Simulation summary

When LaTiSbS6 in P2_1/c is calculated with r²SCAN+rVV10, the total magnetic moment per atom is 0.00 μB per atom.